Q: What does GGA-PBEsol give for Cd substituting for Ga (site 1 of 3) in GaAlAs2 (space group P3m1) (1 in 12) (remark: doubtful: the moment doesn't fit the electron count, so bands are partly filled on this k-mesh)?
A: The total magnetic moment per cell is 0.555 μ_B and the maximum site-projected spin moment is 0.057 μ_B.

Q: What does GAM give for Zr substituting for Ta (site 3 of 4) in TaW (space group P-1) (1 in 16)?
A: The density of states N(E) averaged over approximately EF ± 0.4 eV is 0.777 states/eV per atom.

Q: What does GGA-PBEsol give for the neutral point defect V_Tl in Pr3Tl intermetallic (space group Pm-3m) (thallium-rich, 32 atoms/cell)?
A: The defect formation energy is 2.74 eV.

Q: What does HSE give for a neutral Fe-on-Co antisite (8-fold site) in FeCoAl (space group P3m1) (36-atom cell)?
A: The maximum site-projected spin moment is 3.157 μ_B.